Computed values

| formula | symmetry | system | method | remark | ionization energy [eV] |
|---|---|---|---|---|---|
| monoclinic Br4Cl2ReTl2 | C2/m | (001) surface plane, 5.9 Å slab | HSE06 | not the ground state | 6.76 |
| Hf4S8Te2Zr | - | two-dimensional crystal | MS0 | - | 5.28 |
| orthorhombic N3WY | Ama2 | (010) surface plane, 21.7 Å slab | r2SCAN | - | 4.92 |
| Zn2SnSiN4 | Pmn21 | (010) surface, 11.2 Å film | HSE06 | - | 5.87 |
| monoclinic Ga3InSe3Te | Cm | two-dimensional crystal, N = 2 layers | r²SCAN+D3(BJ) | doubtful | 5.53 |
| FeP4 | - | (110)-oriented slab, thickness ≈ 9 Å | LDA | - | 5.55 |
| tetragonal Br2CdCl2Rb2 | I4/mmm | (001) surface plane, 8.4 Å slab | LDA | - | 6.05 |
| monoclinic Cu2HfS3 | P21/m | (100) surface plane, 18.1 Å slab | r2SCAN | - | 5.06 |
| cubic Cs2H6IrK | Fm-3m | (110) surface plane, 9.3 Å slab | HSE06 | - | 4.23 |
| orthorhombic Na2PtSe2 | Cmc21 | (100) surface plane, 7.4 Å slab | HSE06 | - | 4.71 |
| orthorhombic InN3Sc2 | Pmmn | (001) surface plane, 9.6 Å slab | HSE12 | - | 4.96 |
| BBrMg2N2 | - | (010)-oriented slab, thickness ~10 Å, P replacing the outermost B atoms | HSE06 | - | 5.47 |
| monoclinic AlAs3In4Sb2 | Cm | (010) surface plane, 8.7 Å slab | r²SCAN+D4 | - | 5.08 |
| Ga4SSeTe2 | - | two-dimensional crystal | TM | - | 5.56 |
| monoclinic Cd2IP3 | C2/c | (010) surface plane, 4.6 Å slab | PBEsol | - | 4.33 |
| triclinic RbS2Sb | P-1 | (001) surface plane, 11.5 Å slab | TM | - | 4.60 |
| monoclinic BaO4 | C2/c | (100) surface plane, 4.9 Å slab | HSE06 | doubtful: this k-mesh is coarse for a metal | 5.16 |
| AcScTeO6 | P312 | (11-20) surface, 10.7 Å film | r2SCAN | - | 6.84 |
| orthorhombic CaFeO3 | - | (100) surface plane, 7.9 Å slab | HSE06 | - | 6.90 |
| monoclinic Ag3RbTe2 | C2/m | (110) surface plane, 13.0 Å slab | TM | - | 4.00 |
| orthorhombic AsCuSe2 | Pnma | two-dimensional crystal, 1L | LDA | - | 4.66 |
| PbSO3 | P21/m | (010) surface, 5.3 Å film | HSE06@PBE | - | 6.93 |
| triclinic BaF12Rh2 | P-1 | two-dimensional crystal, 1L | r²SCAN+D3(BJ) | - | 8.87 |
| tetragonal Al2SSi | I-42d | (110) surface plane, 3.9 Å slab | SCAN+rVV10 | - | 5.42 |